First-principles data

* a single Pt adatom at an A step (with a square microfacet) of Co(0001): transition-state theory on RPBE (remark: the same calculation in r2SCAN+rVV10 missed its lab check on barriers; only a scale, as the barrier is under 3 kT) hop frequency per pathway on the terrace at 400 °C 1e+11 s⁻¹
* As segregated to the coincidence interface between Mo(001) and TiN(001), areal solute density 1/0.79 nm⁻², commensurate 8:9 surface cells, θ = 45°, ε(TiN) = -0.7%, -0.7%: r²SCAN (remark: this method missed its lab check; an idealized interface, with no sites tried inside the TiN) Δ(2γ_int) per solute atom in the Rice-Wang model, solute on the Mo fracture surface (negative = embrittling) -1.42 eV, segregation-induced change in ideal work of fracture per unit area, solute ending up on the Mo fracture surface -0.29 J/m²
* amorphous phase of In-Ga-Zn-O with 1:1:4 cation stoichiometry, O atom (neighbours Ga at 1.87 Å (which has 4 O), Zn at 2.00 Å (4 O), Zn at 2.07 Å (4 O), Zn at 2.15 Å (4 O); 3.15 Å from the defect) at an O vacancy (charge +2; the missing O was bonded to 1 In, 1 Ga and 2 Zn; nearest metals Zn at 2.6 Å, In at 2.6 Å, Ga at 2.7 Å, Zn at 2.8 Å and Ga at 3.2 Å): LAK with a full core hole on r2SCAN geometries (remark: such values missed their lab check; a learned potential made the glass) O K-edge absorption onset shift relative to the same atom without the defect 0.22 eV, O K-edge NEXAFS centroid shift referenced to the same atom without the defect -0.13 eV
* interstitial Zn in amorphous SnO2, charge state q = +2, electron chemical potential at midgap, average over the cells' most stable sites: DD-PBE0 on r2SCAN geometries (remark: not checked against measurements; a learned potential made the glass) solution energy referenced to the isolated Zn atom -5.53 eV
* Ti2N [P42/mnm], K migration by the vacancy mechanism, on Ti's site, paired with a vacancy of Ti: PBEsol on r2SCAN geometries (remark: not checked against measurements; activation energies built on it missed their lab check) migration barrier Em (∥ [001]) 3.16 eV, upper-bound activation energy for migration in three dimensions 3.59 eV, highest transition-state energy among the impurity hops, referenced to the ground-state impurity–vacancy complex 3.16 eV
* α-quartz germanium(IV) oxide [No. 152], nearest-neighbor Al_Ge–V_O pair, charge +1, atom: O with 3 Ge at 1.85 to 2.01 Å, 2.0 Å from the defect: HSE06 ΔSCF on r2SCAN geometries (remark: such values missed their lab check) O 1s core-level shift (CLS) referenced to the ideal bulk crystal 1.70 eV
* wurtzite GaN [P63mc], Ca on Ga's site next to P on N's site, net spin 0 μB at charge +3 and 1 μB at charge +2, in a metastable form at charge +2: HSE (remark: it has rearranged away from the named sites; one charge is never the lowest (negative U); the same atoms are lower as another defect; a lower electronic state was found; such energies were too low in their lab check) vertical optical emission energy, conduction band to defect, charge +3 before capture 0.41 eV, optical ionization energy (vertical) for hole detrapping from charge +3 2.81 eV
* adsorbate-free wurtzite-type ZnO(10-10), Cl atom (in Cl3Si; bonded to Si, and to Zn of the surface) of the adsorbed product of the step SiCl3* → SiCl2* + Cl* (earlier: Si2Cl6 dissociates at its bond to SiCl3; SiCl3 = trichlorosilyl), 0.75 nm⁻² coverage: r2SCAN+rVV10 (remark: the product may have lower forms) bond length d(Cl-Si) 2.18 Å, Cl–Zn bond length to the surface 2.40 Å, height h above the top non-H atom of the adsorbate-free slab 2.2 Å
* aluminium nitride (AlN), nearest-neighbor Y_Al–Zn_Al pair, charge -1, atom: Zn with 4 N at 2.01 to 2.02 Å, part of the defect: PBEsol ΔSCF on r2SCAN geometries (remark: such values missed their lab check, which had only other elements) ΔEB(Zn 2p) relative to Zn_Al (q = -1) 0.09 eV
* ferroelectric orthorhombic hafnium(IV) oxide, nearest-neighbor La_Hf–Ta_Hf pair, charge +1, spin 1/2, about C1 symmetry, nucleus: O with 3 Hf at 2.03 to 2.15 Å, 4.54 Å from the atom with the most spin: r2SCAN on HSE06 geometries (remark: a lower, rearranged state exists; the electron may be partly the host's own) ¹⁷O quadrupole coupling constant 1.30 MHz, atomic spin population (Voronoi partitioning) 0.030 electrons
* clean Si(001)-(2×1) apart from the reaction site, reaction F* + H* → HF(g) (recombinative desorption) at facing atoms of two dimer rows (Si-F and Si-H), 2.36 nm² supercell: transition-state theory on r2SCAN+rVV10 (remark: this method missed its lab check on barriers; a state with two lone dangling bonds may have a lower, spin-polarized form) log10 of the rate constant in s⁻¹ at 400 °C -8.7, log10 of the rate constant in s⁻¹ at 600 °C -3.6, log10 of the rate constant in s⁻¹ at 800 °C -0.3, log10 of the rate constant in s⁻¹ at 1000 °C 1.9
* clean W(110), Si atom (in SiH; bonded to H, and to 4 W of the surface) of the adsorbed product of the step SiH2* → SiH* + H* (earlier: SiH4 dissociates at its bond to H, then the fragment gives H to the face), 0.88 nm⁻² coverage: PBEsol ΔSCF on r2SCAN+rVV10 geometries (remark: not checked against measurements; the product may have lower forms) Si 2p3/2 BE shift from Si with 4 bonded H neighbors in SiH4 vapor (WF of the adsorbate-free surface added) -3.34 eV
* Ga2O3 (amorphous), Ga atom (bonded to 5 O; to 4 O without the defect; 2.87 Å from the defect) at an O vacancy holding two H (charge +2; as one H on metal and a hydroxyl; the missing O was bonded to 3 Ga; nearest metals Ga at 1.8 Å, Ga at 1.8 Å, Ga at 2.3 Å, Ga at 2.9 Å and Ga at 3.3 Å): LAK on r2SCAN geometries (remark: such values missed their lab check; a learned potential made the glass) ⁷¹Ga quadrupole coupling constant (C_Q) 10.1 MHz
* clean Ag(111), band of the antisymmetric deformation of CH3 bonded to N (the higher in wavenumber of 2 such; 2 modes per cell) at the reacting site after the step SiMe3(NMe2) → SiMe3* + NMe2*, 1.2 nm² surface cell: r2SCAN+rVV10 (remark: such values missed their lab check in r2SCAN+rVV10; the product may have lower forms) ν̃_harm of the band's lowest-wavenumber component 1467 cm^-1, ν̃_harm of the band's highest-wavenumber component 1481 cm^-1
* polar orthorhombic (Pca21) HfO2 with uncompensated vacancies on 3.12% of the O sites, clamped to the polar phase's (111) plane at 0% biaxial strain, in its own lowest orientation, Hf32O62 cell: r2SCAN+rVV10 average Bader charge per Hf atom 2.65 e, average Bader charge per O atom -1.37 e
* oxygen vacancy (V_O) in the vicinity of the Al2O3/Si(001) interface, depth 2.3 Å in a-Al2O3 from interface 2, the lower face of Si(001), with 3 Al nearest neighbours: HSE (remark: one site in one model) M_tot (spin) for charge state 0 0.00 μB, d(Al–Al), shortest across the vacancy in the 0 charge state 2.57 Å
* bare monoclinic WO3(001), ordered monolayer of the thiol C6HF5S (R-SH → RS* + H*, R = pentafluorophenyl, H* on a surface anion): optB88-vdW on rev-vdW-DF2 geometries (remark: not checked against measurements; a small difference, which magnifies errors; at one density or more, protons moved, so the layer isn't quite the equation's product) differential reaction energy per molecule from 1.84 to 3.69 molecules/nm² (negative = favorable) -1.3 eV
* non-crystalline In-Ga oxide of metal composition In:Ga = 1:5, 10 O atoms (those within 4 Å of the defect) at an O vacancy (charge +2; the missing O was bonded to 4 Ga; nearest metals Ga at 2.1 Å, Ga at 2.3 Å, Ga at 2.4 Å, Ga at 2.7 Å and Ga at 3.1 Å): r²SCAN (remark: not checked against measurements; a learned potential made the glass; includes a lasting rearrangement of the glass; without the cell's charged background, about 0.2 eV higher per unit of positive charge) initial-state contribution to the mean oxygen 1s binding-energy shift from the same atoms in the absence of the defect 0.33 eV
* gas-phase dissociative ionization e⁻ + MnCp(CO)(SMe2) → Mn(CO)(SMe2) + Cp⁺ + 2 e⁻: ωB97M-V//ωB97X-D3(BJ) (remark: not checked against measurements; spin-contaminated) 0 K thermochemical threshold energy 12.10 eV
* F-terminated bixbyite In2O3(111) (3.4 F nm⁻²), reaction In(OCH3)* + F* + CH3OH(g) → In(OCH3)2* + HF(g) at a top In atom (originally bonded to 3 O and 3 F), 1.78 nm² supercell: r2SCAN+rVV10 (remark: not checked against measurements) reaction energy of the ligand's uptake 0.14 eV
* gas-phase dissociation Mn(allyl)2 → Mn(allyl) + allyl: CCSD(T)//ωB97X-D3(BJ) (remark: not checked against measurements; some of this molecule's thresholds have a large triples correction; a ground state's spin is unsure) BDE(0 K) 2.20 eV
* reaction Ru(EtCp)2* → Ru(EtCp)* + (EtCp)* on Ru(10-15): harmonic transition-state theory on r2SCAN+rVV10//rev-vdW-DF2 (remark: the same calculation in rev-vdW-DF2 missed its lab check on barriers; an adsorbate's ring lies on the surface, and has nearly left its metal) decadic logarithm of the forward rate coefficient in s⁻¹ at 200 °C 11.6, decadic logarithm of the forward rate coefficient in s⁻¹ at 300 °C 11.8, decadic logarithm of the forward rate coefficient in s⁻¹ at 400 °C 11.9, log10 of the reverse rate constant in s⁻¹ at 300 °C, per site at unit coverages -8.2
* zirconium disilicide (ZrSi2) [No. 63], Rh_Si center, energetically preferred site among the inequivalent ones: optB86b-vdW on r2SCAN geometries (remark: not checked against measurements) solution energy of Rh relative to bulk Rh and bulk Si -0.35 eV
* bare Ge(100), with buckled dimers (p(2×2)), C atom (bonded to H and 2 C; one of 4 alike) of intact adsorbed benzotriazole, coverage 0.78 per nm²: r2SCAN on r2SCAN+rVV10 geometries (remark: less sure, as electrons probably drifted into a level that the hole pulls down) Bader charge of C with the core hole (hole charge included) -1.22 e, change in adsorbate Bader electron population from the ground state to the core-hole state (overestimates electron transfer) 0.22